Simulation summary

Within DFT-PBEsol, LaNi2B2 (space group C2/c, no. 15) is found to have a lowest optical phonon at the zone centre (negative if imaginary) of 107.3 cm⁻¹, an electron-phonon coupling constant λ of 0.518 and an electrons' mean free path at 300 K of 3.355 nm.
Cd7S5Te2 (space group R3m, no. 160) was studied in Stillinger-Weber (force field), where its lowest optical phonon at the zone centre (negative if imaginary) equals 30.76 cm⁻¹.
Within DFT-r2SCAN, Ga4N3P (space group Pm, no. 6) (on the lattice of Al4N3P) is found to have a lowest optical phonon at the zone centre (negative if imaginary) of 81.47 cm⁻¹.
Ta3CrRu4 (space group Im-3m, no. 229) was studied in DFT-PBEsol, where its lowest optical phonon at the zone centre (negative if imaginary) equals 54.65 cm⁻¹.
Within DFT-r2SCAN, B3AlP3As (space group Amm2, no. 38) (at 1.5 GPa) is found to have a lowest optical phonon at the zone centre (negative if imaginary) of 80.32 cm⁻¹.
TaAuAl (space group I4mm, no. 107) was studied in DFT-PBEsol, where its lowest optical phonon at the zone centre (negative if imaginary) equals 93.62 cm⁻¹.
monoclinic AlNbO4 (space group C2/m, no. 12) (+3% uniaxial strain along [010]) was studied in DFT-r2SCAN, where its lowest optical phonon at the zone centre (negative if imaginary) equals 106.8 cm⁻¹, its mean electronic relative permittivity equals 3.914 and its long-wavelength refractive index (mean over directions) equals 1.978.
Within GFN1-xTB (tight binding), ordered In0.2Ga0.8P0.6As0.4 (space group R3m, no. 160) (at 1.5 GPa) is found to have a lowest optical phonon at the zone centre (negative if imaginary) of 30.67 cm⁻¹.
Within DFT-r2SCAN, CaRuO4 (space group I41/a, no. 88) (+1% biaxial strain in the (001) plane, other dimensions held) is found to have a lowest optical phonon at the zone centre (negative if imaginary) of 79.92 cm⁻¹.
Sb4Se3 (space group R-3m, no. 166) (-2% uniaxial strain along [1-100]) was studied in r²SCAN+D3(BJ), where its lowest optical phonon at the zone centre (negative if imaginary) equals 25.35 cm⁻¹.
Within MACE-MPA-0 (machine-learned potential), AlGeO3 (space group P-31m, no. 162) is found to have a lowest optical phonon at the zone centre (negative if imaginary) of 188.1 cm⁻¹.
Within PET-MAD-S 1.6 (machine-learned potential), TiSi2C3 (space group P63mc, no. 186) is found to have a lowest optical phonon at the zone centre (negative if imaginary) of 87.93 cm⁻¹, a mean lattice thermal conductivity at 300 K of 161.0 W/(m K), a lattice thermal conductivity across the c axis at 300 K of 197.1 W/(m K), a lattice thermal conductivity along the c axis at 300 K of 88.76 W/(m K) and a mean lattice thermal conductivity at 300 K with a single isotope of each element of 184.8 W/(m K).
Ru2Al3 (space group I4/mmm, no. 139) (+3.38% shear strain between [100] and [001]) was studied in DFT-PBEsol, where its lowest optical phonon at the zone centre (negative if imaginary) equals 143.2 cm⁻¹.
Within DFT-PBEsol, Li7TaO6 (space group R3) (-2.4% uniaxial strain along [0001]) is found to have a lowest optical phonon at the zone centre (negative if imaginary) of 176.3 cm⁻¹, a mean electronic relative permittivity of 3.484, a long-wavelength refractive index (mean over directions) of 1.867 and a birefringence (extraordinary less ordinary index) of 0.023.
Within PET-OMAD-S (machine-learned potential), AgCuHgSnSe4 (space group I-4, no. 82) is found to have a lowest optical phonon at the zone centre (negative if imaginary) of 26.48 cm⁻¹, a mean lattice thermal conductivity at 300 K of 0.908 W/(m K), a lattice thermal conductivity across the c axis at 300 K of 0.940 W/(m K), a lattice thermal conductivity along the c axis at 300 K of 0.842 W/(m K) and a mean lattice thermal conductivity at 300 K with a single isotope of each element of 0.910 W/(m K).
Within DFT-r2SCAN, SrYLiSe3 (space group Cmcm, no. 63) is found to have a lowest optical phonon at the zone centre (negative if imaginary) of 44.36 cm⁻¹.
ordered PbSi0.25Ge0.75 (space group P3m1, no. 156) (-1.5% biaxial strain in the (10-10) plane) was studied in SevenNet-0 (machine-learned potential), where its lowest optical phonon at the zone centre (negative if imaginary) equals 10.60 cm⁻¹.
Within DFT (LDA), ZrS3 (space group P21/m, no. 11) (-2% uniaxial strain along [100]) is found to have a lowest optical phonon at the zone centre (negative if imaginary) of 63.82 cm⁻¹.
Within MACE-MPA-0 (machine-learned potential), CoB (space group Pnma, no. 62) (-1.5% biaxial strain in the (010) plane) is found to have a lowest optical phonon at the zone centre (negative if imaginary) of 180.8 cm⁻¹.
Within PET-MAD-S 1.6+D3(BJ) (machine-learned potential), KCl2F (space group P4/mmm, no. 123) is found to have a lowest optical phonon at the zone centre (negative if imaginary) of 72.08 cm⁻¹.
Within MACE-MPA-0 (machine-learned potential), Cd4S3Se (space group I4/mmm) (-2% uniaxial strain along [100]) is found to have a lowest optical phonon at the zone centre (negative if imaginary) of 40.27 cm⁻¹.
As4Se5 (space group P21/m) (at 6 GPa) was studied in r²SCAN+D3(BJ), where its lowest optical phonon at the zone centre (negative if imaginary) equals 21.32 cm⁻¹.
LaTlSe2 (space group P63/mmc) was studied in PET-OMAD-S (machine-learned potential), where its lowest optical phonon at the zone centre (negative if imaginary) equals 32.73 cm⁻¹.
Within DFT-r2SCAN, ordered In0.25Ga0.75As0.5Sb0.5 (space group R3m, no. 160) (+3% biaxial strain in the (11-20) plane) is found to have a lowest optical phonon at the zone centre (negative if imaginary) of 34.99 cm⁻¹.
TiMo2SiC4 (space group P3m1, no. 156) was studied in DFT-HSE06, where its lowest optical phonon at the zone centre (negative if imaginary) equals 117.3 cm⁻¹.
ScTaAg8 (space group P4/m, no. 83) was studied in DFT-PBEsol, where its lowest optical phonon at the zone centre (negative if imaginary) equals 86.82 cm⁻¹.
Rb2GaScO4 (space group P2/m, no. 10) (on the lattice of K2GaScO4) was studied in r²SCAN+D3(BJ), where its lowest optical phonon at the zone centre (negative if imaginary) equals 109.5 cm⁻¹, its mean electronic relative permittivity equals 3.813 and its long-wavelength refractive index (mean over directions) equals 1.953.
2H-TaS2 (space group P63/mmc, no. 194) (-3% biaxial strain in the (0001) plane) was studied in r²SCAN+D3(BJ), where its lowest optical phonon at the zone centre (negative if imaginary) equals 26.39 cm⁻¹.
SrCu4Sb2 (space group R-3m) was studied in PET-OMat-S (machine-learned potential), where its lowest optical phonon at the zone centre (negative if imaginary) equals 28.26 cm⁻¹.
Within MACE-MPA-0 (machine-learned potential), In6Sb3Te2Se (space group C2/m) is found to have a lowest optical phonon at the zone centre (negative if imaginary) of -25.70 cm⁻¹.
SrRuIrSe6 (space group P312, no. 149) was studied in DFT-PBEsol, where its lowest optical phonon at the zone centre (negative if imaginary) equals -58.29 cm⁻¹.
Hf2AlC MAX phase (on the lattice of Hf2GaC) was studied in DFT-PBEsol, where its lowest optical phonon at the zone centre (negative if imaginary) equals 57.33 cm⁻¹.